First-principles data

When the (001) surface of NiTi (P21/m) (4.6 Å film) is calculated with r2SCAN+rVV10 (remark: doubtful: it includes the strain energy of another functional's geometry), the specific surface energy is 2.10 J m⁻². We ran hybrid DFT (HSE06) on Rb2Na4AsP (Pmm2, #25) and found that its ΔE_f is -0.37 eV per atom. We ran DFT (r2SCAN) on La2Cu3MnGe4 (P-4m2, #115) and found that its cell parameter a is 4.263 Å and its lattice parameter c is 10.22 Å. We ran DFT (r2SCAN) on SrNi2Al9 (P6/mmm, #191) and found that its cell parameter a is 7.862 Å and its lattice parameter c is 3.921 Å. We ran GW (G0W0@PBE) on a neutral Al antisite on the Ga site (site 1 of 2) in InGa2Al5P8 (Pm, #6) (32-atom cell) and found that its computed maximum gap around the Fermi energy is 2.242 eV and its computed energy separation between the highest filled and lowest empty states is 2.242 eV. When a neutral Ga antisite on the Hf site (site 2 of 2) in Hf4GaAsN2 (P-6m2, #187) (32-atom cell, from the pure elements) is calculated with PET-MAD-S 1.6 (machine-learned potential), the ΔE_f is 2.84 eV. We ran DFT (r2SCAN) on Ta3MoIr8Co4 (Cm, #8) and found that its ρ_calc is 18.12 g/cc, its mean nearest-neighbour distance is 2.612 Å, its cell parameter a is 10.85 Å, its unit-cell parameter b is 8.700 Å, its lattice parameter c is 5.395 Å and its β (conventional cell) is 119.8 deg. We ran DFT (LDA) on a substitutional As impurity at the Si site in Ir2AuSi2 (I4/mmm, #139) (1 in 18) and found that its electronic density of states near the Fermi level (within about 0.4 eV) is 0.200 states/eV per atom. When a (0001)-oriented RuRh3 surface (P63/mmc, #194) (8.6 Å film) is calculated with DFT (PBEsol), the specific surface energy is 2.51 J m⁻². We ran DFT (r2SCAN) on a substitutional H impurity at the O site in γ-Ni2SiO4 (3.12% H) and found that its computed maximum gap around the Fermi energy is 1.290 eV and its computed energy separation between the highest filled and lowest empty states is 1.290 eV. When a neutral vacant S site (6-fold site) in a sheet of Sb2STe2 (40-atom cell, from the pure elements) is calculated with hybrid DFT (HSE06) (remark: doubtful: the cells may differ in a second way, such as a distortion that only some of them made, so their differences needn't come from the stated change), the ΔE_f is 1.11 eV. We ran DFT (PBEsol) on Te substituting for As in Ga6N2P3As (P3m1) (1 in 4) (remark: doubtful) and found that its substitution energy is 1.00 eV. We ran DFT (PBEsol) on the (11-20) surface of Ni2CuAl2 (P3m1) (7.9 Å film) and found that its E_vac − E_F is 4.70 eV. When the (10-11) surface of SrOs2O6 (P-31m) (10.2 Å film) is calculated with r2SCAN+D3(BJ), the computed band gap is 0.00 eV. When SnGeSiO6 (P312, #149) is calculated with DFT (PBEsol) (remark: doubtful), the hole conductivity effective mass (directional harmonic mean) is 2.981 m_e. When Mg substituting for Lu in La2YLuO6 (P21/c) (1 in 4) is calculated with DFT (PBEsol) (remark: doubtful: the moment doesn't fit the electron count, so bands are partly filled on this k-mesh), the total spin magnetic moment of the cell is 0.856 μ_B and the largest local magnetic moment (spin contribution) is 0.056 μ_B. When a (100)-oriented orthorhombic perovskite YGaO3 surface (11.1 Å film) is calculated with DFT (LDA), the electron affinity is 3.93 eV. When the (11-20) surface of NaLuSe2 (R-3m) (10.0 Å film) is calculated with DFT (r2SCAN), the mean nearest-neighbour distance is 2.773 Å, the slab thickness between the outermost nuclei is 8.275 Å and the closest atom–atom distance is 2.665 Å. When a (100)-oriented NbFe4B2 surface (Cmmm, #65) (5.0 Å film) is calculated with HSE12s, the magnetic moment is 1.71 μ_B/atom. When La3FeC3 (Cmcm, #63) is calculated with HSE12s, the magnetic moment is 0.29 μ_B/atom. We ran PET-MAD-S 1.6 (machine-learned potential) on a neutral Zn interstitial in Ra2ZnBi2 (C2/c) (30-atom cell, from the pure elements) and found that its ΔE_f is 0.98 eV. When a substitutional Te impurity at the S site (site 1 of 4) in RbSbS2 (P-1, #2) (1 in 16) is calculated with r2SCAN50, the computed maximum gap around the Fermi energy is 4.521 eV and the computed energy separation between the highest filled and lowest empty states is 4.521 eV. We ran hybrid DFT (HSE06) on Ni2InSn3 (P42/mcm, #132) and found that its electronic density of states near the Fermi level (within about 0.4 eV) is 0.272 states/eV per atom. When the (10-10) surface of Zr3Ti3SiAs2 (P-62m) (17.9 Å film) is calculated with DFT (r2SCAN), the computed band gap is 0.00 eV. When Ti substituting for Zr (14-fold site) in Zr3Pt5 (P4/mmm) (1 in 12) is calculated with SevenNet-0 (machine-learned potential), the substitution energy is 0.29 eV. We ran DFT (r2SCAN) on SrHfPd2 (P4/mmm, #123) and found that its cell parameter a is 3.405 Å, its lattice parameter c is 7.473 Å, its ρ_calc is 9.180 g/cc, its mean nearest-neighbour distance is 2.932 Å and its closest atom–atom distance is 2.796 Å. We ran TM on a (10-10)-oriented Hf6AlAs2 surface (P-62m, #189) (12.5 Å film) and found that its electronic density of states near the Fermi level (within about 0.2 eV) is 0.885 states/eV per atom. We ran DFT (r2SCAN) on the (11-20) surface of Mg2Cd3S3Se2 (R3m) (4.1 Å film) and found that its electron affinity is 3.46 eV. When a (010)-oriented FeAuSb4 surface (P21/c, #14) (6.4 Å film) is calculated with DFT (PBEsol), the mean nearest-neighbour distance is 2.464 Å, the slab thickness between the outermost nuclei is 4.722 Å and the closest atom–atom distance is 2.430 Å. When Pt substituting for Pd in LaPdP (P63/mmc) (1 in 8) is calculated with hybrid DFT (HSE06) (remark: doubtful: it includes the strain energy of another functional's geometry), the substitution energy is -0.18 eV. We ran HSEsol on Zr2Pt2GaSb (I-42d) and found that its computed E_g (direct) is 1.394 eV. When a neutral Eu antisite on the Zn site (5-fold site) in EuZn2Sn2 (P4/nmm, #129) (30-atom cell) is calculated with DFT (PBEsol), the electronic density of states near the Fermi level (within about 0.4 eV) is 1.079 states/eV per atom, the spin polarisation of the electronic states near the Fermi level is 73.90 %, the total spin magnetic moment of the cell is 48.52 μ_B and the largest local magnetic moment (spin contribution) is 6.889 μ_B.